With r²SCAN+rVV10, we obtain for the etch step (*Ge)2(*GeH)Ge• + CCl4(g) → (*Ge)2(*GeH)GeCl + CCl3(g) (the dangling bond taking Cl from CCl4) on H/Ge(100)-(2×1) with H-Ge-Ge-H dimers (in-plane cell area of 1.28 nm²) a Ge–Cl distance of the newly created bond at the product geometry of 2.19 Å.